1. (101) BeSiS₃ surface in P4₂/mnm, No. 136: DFT-r2SCAN VBM depth below vacuum 6.64 eV
2. LiTa₈Mo₄N₁₆ in P4/mmm, No. 123, wavelength: 633, thickness: 10: DFT-r2SCAN b* 11, chroma √(a*² + b*²) 15, solar absorptance of a flat surface 35 %, visible light transmittance of a film 10 nm thick 32 %, spectral bandwidth of optical hyperbolicity 1.56 eV, reflectance difference between polarizations at 633 nm 24 points
3. La₂TiNbO₃N₃ in R3, No. 146: r2SCAN, of the electrons alone, at long wavelengths optical birefringence 0.416, index of refraction 2.935
4. rhombohedral germanium(II) telluride: DFT-HSE06 calculated band gap 0.72 eV [observed: optical gap 0.8 eV (crystalline, approximate absorption edge, probably Burstein-shifted above the true gap)]